| Crystal | System | Method | Remark | ⁶⁷Zn quadrupolar coupling constant C_Q [MHz] | EFG tensor asymmetry |
|---|---|---|---|---|---|
| low-density a-InGaZnO₄ model with ρ = 4.75 g·cm⁻³ | Zn atom (bonded to 4 O; to 3 O without the defect; 2.55 Å from the defect) at interstitial H (charge -1; as a hydroxyl; nearest metals Ga at 2.4 Å, Zn at 2.6 Å, In at 2.8 Å, Zn at 3.3 Å and Zn at 3.4 Å) | DFT (r2SCAN) | such values missed their lab check; a learned potential made the glass; metals trap two of the electrons, and in HSE06 such forms are almost never as stable as charge +1; includes a lasting rearrangement of the glass | -39.5 | 0.41 |